DFT results

(101) surface of α-cristobalite SiO₂ with a single-silanol density of 4.9 nm⁻², etch step (*CH2)SiF3 + HCl(g) → *CH3 + SiClF3(g) (HCl breaking the last Si-C back bond), 1.63 nm² surface cell by HSE06-D3(BJ)//r²SCAN+rVV10 (remark: r2SCAN+rVV10 missed its lab check on barriers) => barrier height ΔE‡ above the adsorbed pre-reaction complex 2.18 eV, transition-state energy relative to the separated reactants 1.71 eV, backward activation energy E_a,b (adsorbed products as reference) 2.40 eV